Within r2SCAN, La3Au8Al3 in C2/m, No. 12 is found to have a bulk modulus of 96 GPa. Within r2SCAN, SrPdCuGa2 in I-4m2, No. 119 is found to have a ρ × λ (worst axis) of 17.6 ×10⁻¹⁶ Ω m². Hf2PdSb in P21/m, No. 11 was studied in r2SCAN, where its ΔH_f equals -0.59 eV atom⁻¹. Ti4Pd4Au in I4/mmm, No. 139 was studied in r2SCAN, where its size of the Pd NMR quadrupolar coupling C_Q equals 51.8 MHz and its highest Pd NQR frequency equals 15.2 MHz.